Within HSE06 on r2SCAN+rVV10 geometries, calcium and tantalum co-doped GaN, rocksalt phase, at 4.17% and 2.08% of the cation sites, respectively (cell and ions relaxed to zero stress, single Ga45Ca2TaN48 SQS cell) (remark: the same calculation in r2SCAN+rVV10 missed its lab check) is found to have an energy relative to the wurtzite-type (B4) structure of 832.4 meV per formula unit.